[HSE] ZrMoSi (space group Pnma), (100) surface, 6.9 Å film (remark: doubtful: it includes the strain energy of another functional's geometry): surface energy = 3.13 J/m²
[r²SCAN] BaAuBiSe3 (space group P21/m), (010) surface, 8.5 Å film (remark: doubtful: it includes the strain energy of another functional's geometry): surface energy = 0.24 J/m²
[MACE-MPA-0 (machine-learned potential)] monoclinic Sr3In4Al2(0 1 0) (space group C2/m), 7.3 Å film: surface energy = 0.64 J/m²
[r2SCAN+rVV10] rhombohedral InSbSnS(11-20) (space group R3m), 9.5 Å film: surface energy = 0.38 J/m²
[HSE] monoclinic CaZnP(1 1 0) (space group C2/m), 11.2 Å film (remark: doubtful: it includes the strain energy of another functional's geometry): surface energy = 1.13 J/m²
[HSE] In2BiTe (space group Cmcm), (001) surface, 9.2 Å film (remark: doubtful: it includes the strain energy of another functional's geometry): surface energy = 0.23 J/m²
[r2SCAN+D4] tetragonal MgAu2Bi(1 1 0) (space group P4/mmm), 12.1 Å film (remark: doubtful: it includes the strain energy of another functional's geometry): surface energy = 0.72 J/m²
[GGA-PBEsol] FeZn2 (space group Cmcm), (001) surface, 4.2 Å film: surface energy = 1.44 J/m²
[GGA-PBEsol] ScZr2Au6 (space group C2/m), (010) surface, 23.0 Å film: surface energy = 1.11 J/m²
[HSE] BeHg2Te3 (space group Cmc21), (100) surface, 13.1 Å film: surface energy = 0.11 J/m²
[r²SCAN] MgY2 (space group Cmcm), (001) surface, 10.8 Å film: surface energy = 1.03 J/m²
[GGA-PBEsol] cubic MnFeNiGa(1 1 0) (space group F-43m), 4.0 Å film: surface energy = 2.24 J/m²
[PET-OMAD-S (machine-learned potential)] monoclinic Pd5Se4(0 1 0) (space group P21/c), 9.2 Å film: surface energy = 0.88 J/m²
[r2SCAN+rVV10] BaCoO3 (space group Cmcm), (100) surface, 8.5 Å film: surface energy = 0.83 J/m²
[r²SCAN] tetragonal CoGe2 (cobalt digermanide) (space group I4/mcm), (1 0 1) surface plane, 5.6 Å film: surface energy = 1.00 J/m²
[r2SCAN+rVV10] hexagonal La3Pt2NiSn3(10-10) (space group P-62m), 13.1 Å film: surface energy = 1.34 J/m²
[HSE] Pb4SnSe2Te3 (space group C2/m), (010) surface, 8.9 Å film (remark: doubtful: it includes the strain energy of another functional's geometry): surface energy = 0.20 J/m²
[WC] cubic LiMgN (lithium magnesium nitride) (space group F-43m), (1 1 0) surface plane, 5.3 Å film (remark: doubtful: it includes the strain energy of another functional's geometry): surface energy = 1.48 J/m²
[HSE] tetragonal Zr3Fe(1 1 0) (space group P4/mmm), 9.0 Å film (remark: doubtful: it includes the strain energy of another functional's geometry): surface energy = 1.55 J/m²
[r2SCAN+SOC] monoclinic Sr2Ir2Sn(1 0 0) (space group C2/c), 9.9 Å film (remark: doubtful: it includes the strain energy of another functional's geometry): surface energy = 1.35 J/m²
[GGA-PBEsol] Ti2Ni3Si4 (space group P-3m1), (11-20) surface, 3.8 Å film: surface energy = 1.86 J/m²
[GGA-PBEsol] tetragonal MgZr3N4(1 0 0) (space group I4/mmm), 6.8 Å film: surface energy = 1.51 J/m²
[r2SCAN+D4] orthorhombic Li4CuNBr2(1 0 0) (space group Immm), 3.6 Å film: surface energy = 0.71 J/m²
[vdW-DF2] rhombohedral Ir2CoPt(11-20) (space group R3m), 8.1 Å film (remark: doubtful: it includes the strain energy of another functional's geometry): surface energy = 1.99 J/m²